r2SCAN+rVV10 gives the band of the Hf-O stretch of OH bonded to Hf (one mode per cell) at the reacting site before the step Hf-O-H* + Zr(NMe2)4 → Hf-O-Zr(NMe2)3* + HNMe2 (earlier: HfCl4 binds at O-H and loses Cl as HCl, then H2O replaces the grafted group's Cl with OH, releasing HCl (three times)) on α-cristobalite SiO2(101) with 4.9 single silanols per nm² (1.6 nm² cell) (remark: not checked against measurements; less sure, as it couples to atoms that were held) an infrared intensity (per cell, field normal to the surface) of 100 km/mol.
PBEsol gives the band of the rock of GeH3 bonded to Ge (4 modes per cell) at the reacting site after the step Ge2H6(g) → GeH3* + GeH3* (at two bonded surface atoms (bare Ge and bare Ge)) on Si(110) surface with all other sites capped by H (lateral cell size 1.3 nm²) (remark: not checked against measurements; the product may have lower forms; rough, from few k-points) an infrared intensity (per cell, summed over both in-plane directions) of 1.2 km/mol.
r2SCAN+rVV10 gives the band of the bend of OH bonded to two Al (the highest in wavenumber of 3 such; one mode per cell) at the reacting site after the step O-H* + (O)2MoF4* → (O)3MoF3* + HF (earlier: MoF6 binds at O-H and loses F as HF, then the grafted group loses F as HF to another O-H) on hydroxylated alpha-Al2O3 (0001) carrying 15.3 × 10¹⁴ bridging OH/cm² (lateral cell size 1.4 nm²) (remark: not checked against measurements; the product may have lower forms) an infrared intensity (per cell, field normal to the surface) of 6.9 km/mol.
r2SCAN+rVV10 predicts that the band of the wag of NH2 bonded to Al (one mode per cell) at the reacting site after the step N-H* + Hf(NMe2)4 → N-Hf(NMe2)3* + HNMe2 on NH2/H-terminated AlN(10-10) (one NH2 on each surface Al, one H on each surface N) (lateral cell size 0.9 nm²) (remark: not checked against measurements; noisy force constants; the product may have lower forms; less sure, as it couples to atoms that were held) has an infrared intensity (per cell, field normal to the surface) of 1.3 km/mol.